Simulation summary

## rhombohedral Bi₂MgFeO₆ [R3]
r2SCAN+U results
calculated density: 7.86 g/cc
signed distance to the hull of all other phases (positive above): 65 meV per atom

## monoclinic RbTlSbF₅ [Cm], gap: HSE06, wavelength: 589, thickness: 500
an independent-particle absorption spectrum (r2SCAN+rVV10, shifted to HSE06's gap) results
Abbe number: 33.4

## Cs2Se [Pbca]
HSE06 results
theoretical direct gap Eg^dir: 2.73 eV

## cubic Ba₂PbBiO₆ [Fm-3m]
r2SCAN results
volume: 16.2 A^3/atom

## cubic LaRh [Fm-3m]
HSE06 results
theoretical band gap: 0.00 eV

## MnOsF6 [R-3]
r2SCAN results
volume: 13.4 A^3/atom

## cubic double perovskite Ba₂MgOsO₆
r2SCAN results
highest magnetic moment on any atom: 0.90 Bohr magnetons
μ0M: 0.18 T
spin polarization ratio at the Fermi energy (absolute value): 100 %
magnetic energy difference ΔE = E_other − EFM (lowest-energy other order): 20 meV per magnetic atom

## Mg3Ru5Sb3 [P3m1]
a learned potential, on a structure that the potential relaxed and DFT didn't results
equilibrium volume V0 from ML force field relaxation only (no DFT relaxation): 16.40 A^3/atom
MLFF formation energy E_form of the MLFF-optimised structure without DFT re-optimisation: -0.219 eV/atom
energy relative to competing phases from a machine-learning potential, on a geometry optimized with the potential but not with DFT: 81 meV per atom

## tetragonal CaCdF₄ [P4/mmm]
AFQMC on cohesion (against r2SCAN) results
AFQMC correction to E_coh: -0.09 eV/atom

## K2PtCr9S16 [P-1]
r2SCAN results
calculated density: 3.96 g/cc
cohesive energy: 4.14 eV/atom

## tetragonal LaB₄ (lanthanum tetraboride) [P4/mbm]
r2SCAN results
theoretical band gap: 0.00 eV
measured: band gap 0 eV (metallic, no gap)

## tetragonal Li₂SrNb₂O₇ [I4/mmm]
HSE06 results
theoretical direct gap Eg^dir: 3.47 eV